{"formula": "CuAl4", "sg": "I4/m", "case": "(001) surface, 3.9 Å film", "xc": "PBEsol", "work function [eV]": 4.36}
{"formula": "Li2AsPSe4", "sg": "No. 8", "xc": "r2SCAN", "volume [Å³/atom]": 21.5}
{"formula": "W2MoS4Se2", "sg": "No. 8", "case": "2D form, 2L", "xc": "PET-MAD-S 1.6+D3(BJ) (machine-learned potential)", "cleavage energy [J/m2]": 0.50}
{"formula": "TiO2(B)", "sg": "C2/m", "case": "(100) surface, 17.6 Å film", "measured": "TiO2 (phase not stated): ionisation energy = 7.3 eV", "xc": "PBEsol", "ionization energy [eV]": 7.49}
{"formula": "Pd3PtGe2Si2", "sg": "No. 6", "xc": "PBE", "volume [Å³/atom]": 16.1}
{"formula": "ordered CdS0.5Se0.5", "sg": "No. 156", "case": "Sb replacing Se (site 1 of 3), substituted fraction x = 1/9", "xc": "MACE-MPA-0 (machine-learned potential)", "substitution energy [eV]": 1.78}
{"formula": "MnZn(110) surface", "sg": "No. 221", "case": "thickness t = 6.2 Å", "xc": "WC", "net moment [μB/atom]": 1.66}
{"formula": "Ag4Al3GaO8", "sg": "R-3m", "xc": "WC", "mean electron mass [m_e]": 0.43}